Computed values

C4OZr8 [P-4m2, tetragonal], B at the C position (site 3 of 3), 1 in 8 by LDA -> DOS near EF (about ±0.4 eV) 0.558 states/eV per atom
alpha-cristobalite aluminum phosphate, Si at the Al position, 1 in 4 by LDA (remark: doubtful: it includes the strain energy of another functional's geometry) -> ΔE_sub 4.93 eV
Cs5H4Br [C2/m] by PET-OMat-S (machine-learned potential) -> Voigt–Reuss–Hill shear modulus 6.26 GPa, Hill Young's modulus EH 15.25 GPa, Voigt-Reuss-Hill Poisson ratio ν_VRH 0.218, longitudinal sound speed in the polycrystalline material 2.285 km/s, aggregate shear-wave velocity VS 1.372 km/s, θD from elastic constants 135.1 K
(110) L21 CuNi2Sb surface, 6.3 Å film by HSE12s+SOC -> DOS near EF (about ±0.2 eV) 0.299 states/eV per atom
zirconium nitride Zr3N2 [R-3c, rhombohedral] by WC (remark: doubtful: it includes the strain energy of another functional's geometry) -> formation energy -1.59 eV/atom
Na2TiF6 (sodium hexafluorotitanate) [P-31m, trigonal], neutral Na-site vacancy, 27-atom cell by r²SCAN -> average outward breathing displacement of the defect's nearest neighbours 0.125 Å, largest displacement of a host atom 0.457 Å
Ta3Ni2 intermetallic [I4/mmm, tetragonal], (110)-oriented surface, 6.7 Å film by SevenNet-0 (machine-learned potential) -> E_surf 2.18 J m-2
ordered SnS1.5Te0.5, neutral Te-site vacancy in a sheet, 36-atom cell, from the pure elements by HSE06 (remark: doubtful: it includes the strain energy of another functional's geometry) -> formation energy 1.64 eV
zinc gallium tin nitride ZnGa2SnN4 [I-4, tetragonal], neutral Zn on the Sn site, 40-atom cell, from the pure elements by PBEsol -> formation energy 2.70 eV
AuAg4CuSn4 intermetallic [Pm, monoclinic], Pb at the Sn position (next to 4 Ag, 1 Au, 2 Cu and 3 Sn), 25% Pb by PBEsol -> DOS near EF (about ±0.4 eV) 0.351 states/eV per atom
Au3InSbBi [P21/m], (010) surface, 6.1 Å film by GAM -> WF 4.20 eV
(110) AsIn6Sb5 surface [Amm2, orthorhombic], 8.4 Å film by r²SCAN (remark: doubtful) -> WF 4.18 eV